Computed values

According to r2SCAN, Zn4Pt3Ni [No. 139] has a permittivity at 633 nm (ε1) of -6.2 and a permittivity at 633 nm (ε2) of 15. According to r2SCAN, Zr2PtN [Cmcm] has a permittivity at 633 nm (ε1) of 3.8 and a permittivity at 633 nm (ε2) of 19. At the r2SCAN level, Pd3Ca2Sb4 [No. 139] shows a permittivity at 633 nm (ε1) of -7.5 and a permittivity at 633 nm (ε2) of 9.6. According to r2SCAN, double perovskite OsBa2NaO6 has a permittivity at 633 nm (ε1) of 7.0 and a permittivity at 633 nm (ε2) of 0.31. At the r2SCAN level, Ga3Ru4Ta [No. 139] shows a permittivity at 633 nm (ε1) of 12 and a permittivity at 633 nm (ε2) of 17. According to r2SCAN, Ga3Rh9Y3Si2 [No. 189] has a permittivity at 633 nm (ε1) of 1.7 and a permittivity at 633 nm (ε2) of 21. According to r2SCAN, PTeO5 [No. 62] has a permittivity at 633 nm (ε1) of 1.9 and a permittivity at 633 nm (ε2) of 0.23. According to r2SCAN, InCuHo [No. 189] has a permittivity at 633 nm (ε1) of -0.57 and a permittivity at 633 nm (ε2) of 16.